{"formula": "α-alumina", "sg": "R-3c", "case": "lanthanum substitutional on aluminum paired with a magnesium substitutional on aluminum (LaAl–MgAl), q = 0, S = 1/2, approximately C1 symmetry", "xc": "DD-PBE0 on HSE06 geometries", "net spin on all the Al atoms [electrons]": -0.01, "net spin on all the La atoms [electrons]": 0.03, "net spin on all the Mg atoms [electrons]": -0.01, "net spin on all the O atoms [electrons]": 0.98}